With r2SCAN with spin–orbit coupling, we obtain for holes in the valence band of Al3Sr3N5 (#2) an absolute Seebeck coefficient S(T = 300 K) at doping level N = 1e+18 cm⁻³ of 680 μV K⁻¹, an absolute Seebeck coefficient S(T = 300 K) at doping level N = 1e+19 cm⁻³ of 482 μV K⁻¹, an absolute Seebeck coefficient S(T = 300 K) at doping level N = 1e+20 cm⁻³ of 285 μV K⁻¹ and an absolute Seebeck coefficient S(T = 300 K) at doping level N = 1e+21 cm⁻³ of 94 μV K⁻¹.
Calculations on NbBa2N3 (#15) (evaluated at temperature T = 600 K) with r²SCAN yield a median mean free path of heat-carrying phonons of 8.1 nm, a median heat-carrier speed of 2.2 km/s and a median phonon lifetime (heat-carrying modes) of 4.0 ps.
Calculations on CeTeCl (P4/nmm) (at 600 K) with r2SCAN+rVV10 yield a phonon thermal conductivity (κph) of 1.9 W/m-K, an isotopically pure lattice thermal conductivity of 1.9 W/m-K, a lattice thermal conductivity of a polycrystal with 100 nm grains of 1.7 W/m-K, a lattice component of thermal diffusivity of 1.3 mm²/s, a constant-volume heat capacity of 1.48 MJ/(m³ K) and a Cv-weighted anharmonic phonon linewidth as % of frequency of 4.2.
With r2SCAN+U and HSE06, we obtain for Na2MnP2O7 (P-1) a strongest IR peak position of 1145 cm^-1, a highest infrared intensity among the vibrational modes of 1555 km/mol, a sum of infrared (IR) band intensities of 7043 km/mol and a wavenumber of the highest-lying longitudinal polar phonon of 1245 cm^-1.
Calculations on iron(II) orthosilicate (#148) (evaluated at temperature T = 600 K) with r2SCAN+U yield a constant-volume heat capacity of 3.74 MJ/(m³ K).
With r²SCAN, we obtain for InPd2Sr2 (#15) a Tc assuming an effective Coulomb repulsion μ* of 0.10 of 0.00 K and a Tc assuming an effective Coulomb repulsion μ* of 0.16 of 0.00 K.
With r2SCAN with spin–orbit coupling, we obtain for Li3LaBi2 (P-3m1) (remark: The undoped crystal's own electrons and holes change the coefficient by 10 μV/K or more up to 10¹⁹ per cm³ at 300 K, up to 10²⁰ at 600 K and up to 10²⁰ at 900 K, and the second set's often at heavier doping and lower temperature too. Those values, of which some even have their sign reversed, hang on the overlap, and on giving electrons and holes the same relaxation time. r2SCAN can close a real gap. HSE06 gives these bands no gap) an a-axis electrical conductivity per relaxation time σ/τ of the undoped material at 300 K of 1.9 ×10¹⁸ per Ω m s, an a-axis electrical conductivity per relaxation time σ/τ of the undoped material at 600 K of 5.4 ×10¹⁸ per Ω m s, an a-axis electrical conductivity per relaxation time σ/τ of the undoped material at 900 K of 10 ×10¹⁸ per Ω m s, an intrinsic electrical conductivity in the c direction divided by the relaxation time at 300 K of 2.4 ×10¹⁸ per Ω m s, an intrinsic electrical conductivity in the c direction divided by the relaxation time at 600 K of 5.7 ×10¹⁸ per Ω m s and an intrinsic electrical conductivity in the c direction divided by the relaxation time at 900 K of 9.5 ×10¹⁸ per Ω m s.
Calculations on fergusonite holmium orthoniobate with r²SCAN yield a Fröhlich α (holes) of 3.82, a polaron binding energy for holes of 273 meV and an average longitudinal optical (LO) phonon energy of 67 meV.